Calculated properties

formula & system & functional & N(E) within ~0.2 eV of EF [states/eV per atom] & spin polarization P close to the Fermi level [%] & maximum local spin moment [μ_B] \\
\hline
Co3Fe2 & (0001) thin film, ~10 Å slab cut parallel to {111} of the cubic parent structure, with Ru occupying the outermost Fe sites & BEEF-vdW & 1.465 & -24.28 & 1.617 \\